Calculated properties

1. splitting of surface-bound N₂H₄ into surface-bound NH₂NH and H on the ruthenium (0001) surface already carrying 1.9 cyclopentadienyl ligands per square nanometer, A = 1.59 nm²: harmonic transition-state theory on optB88-vdW//rev-vdW-DF2 (remark: the same calculation in rev-vdW-DF2 missed its lab check on clean surfaces' barriers; any barrier to entering the layer is left out) log10 γ (reaction probability per gas-phase collision with the surface, no blocking by the layer, 300 °C) 0.0